Simulation summary

At the PBE level, a neutral Sr self-interstitial in LiNSr [P4<sub>2</sub>/mmc] (24-atom cell) (remark: doubtful) shows a total spin magnetic moment of the cell of 0.296 Bohr magnetons and a largest single-site spin moment (m<sub>max</sub>) of 0.011 Bohr magnetons.

At the optB86b-vdW level, a (001) film of Cu (about 11 Å thick) shows a density of electronic states g(E) within roughly 0.2 eV on either side of the Fermi level of 0.334 states/eV per atom.

At the PET-MAD-S 1.6 (machine-learned potential) level, ordered Al<sub>0.375</sub>In<sub>0.125</sub>Ga<sub>0.5</sub>As [P3m1] shows a C<sub>44</sub> of 30.64 GPa, an ω<sub>max</sub>(Γ) of the simulation cell of 355.4 cm⁻¹ and a ΔE<sub>mix</sub> vs. P3m1 InGaAs<sub>2</sub> and P3m1 AlGaAs<sub>2</sub> of 1.152 meV/atom.

According to PBE, a neutral Sb vacancy in ordered In<sub>0.5</sub>Al<sub>0.5</sub>P<sub>0.5</sub>Sb<sub>0.5</sub> [P3m1] (36-atom cell) has a calculated maximum bandgap in the neighbourhood of the Fermi energy of 0.358 eV and a calculated energy of the lowest unoccupied state relative to the highest occupied state of 0.000 eV.